r2SCAN gives the (103) surface plane of Li<sub>2</sub>LaTa<sub>2</sub>O<sub>7</sub> (I4/mmm, No. 139) (outermost layer O, subsurface O and Li) a work function Φ of 2.64 eV.

r2SCAN with HSE06 band edges gives a fluorine monovacancy in rhombohedral lanthanum oxyfluoride a donor level (+/0) above E<sub>v</sub> of 4.28 eV, a donor level (+/0) below E<sub>c</sub> of 1.57 eV, an acceptor level (0/-) above E<sub>v</sub> of 5.30 eV and an acceptor level (0/-) below E<sub>c</sub> of 0.56 eV.

r2SCAN with HSE06 band edges predicts that Se vacancy in marcasite-type FeSe2 (Pnnm) (in the growth that favours it most) has a formation energy E<sub>f</sub> of the defect with charge +1 for a Fermi level at the top of the valence band of 2.49 eV, a formation energy E<sub>f</sub> of the defect with charge 0 for a Fermi level at the top of the valence band of 3.19 eV, a formation energy E<sub>f</sub> of the defect with charge -1 for a Fermi level at the top of the valence band of 3.92 eV, a formation energy E<sub>f</sub> of the defect with charge -2 for a Fermi level at the top of the valence band of 4.82 eV and a formation energy E<sub>f</sub> of the defect with charge -3 for a Fermi level at the top of the valence band of 6.46 eV.

r2SCAN+rVV10 predicts that TiTe<sub>2</sub> (titanium ditelluride) (P6<sub>3</sub>mc, No. 186) has an exfoliation energy of 20.8 meV Å⁻², an exfoliation energy per atom of 86 meV/atom, a monolayer DOS at E<sub>F</sub> of 0.44 per eV per atom, a work function of the layer of 4.95 eV and a single-layer thickness (outermost atoms, center to center) of 3.43 Å.

r2SCAN+rVV10 predicts that a randomly mixed alloy of MgZnTe (Mg fraction 0.244) (F-43m, No. 216) has a mean first-shell distance R for Mg–Te pairs of 2.76 Å and a mean first-shell distance R for Zn–Te pairs of 2.64 Å.

r2SCAN with HSE06 band edges gives Cl on S's site in Ag7TaS6 (Pc) (site 2a at 0.94 0.25 0.36, in the growth that favours it most) a formation energy E<sub>f</sub> of the defect with charge +1 for a Fermi level at the top of the valence band of -0.20 eV, a formation energy E<sub>f</sub> of the defect with charge 0 for a Fermi level at the top of the valence band of 1.46 eV and a formation energy E<sub>f</sub> of the defect with charge -1 for a Fermi level at the top of the valence band of 3.28 eV.

r2SCAN with HSE06 band edges gives an iron substitutional on gallium in ordered Ga<sub>0.25</sub>Al<sub>0.75</sub>N (Pm, No. 6) (at the defect's most favorable μ limit) a formation energy E<sub>f</sub> of the defect with charge +3 for a Fermi level at the top of the valence band of 0.21 eV, a formation energy E<sub>f</sub> of the defect with charge +2 for a Fermi level at the top of the valence band of 0.10 eV, a formation energy E<sub>f</sub> of the defect with charge +1 for a Fermi level at the top of the valence band of 0.42 eV, a formation energy E<sub>f</sub> of the defect with charge 0 for a Fermi level at the top of the valence band of 1.39 eV, a formation energy E<sub>f</sub> of the defect with charge -1 for a Fermi level at the top of the valence band of 5.04 eV and a formation energy E<sub>f</sub> of the defect with charge -2 for a Fermi level at the top of the valence band of 10.56 eV.

r2SCAN+U predicts that the (10-10) surface of Fe2(SeO3)3 (P63/m) (ending in O over Se and 2 O, from the bulk band edges) has an E<sub>vac</sub> − E<sub>VBM</sub> of 7.73 eV.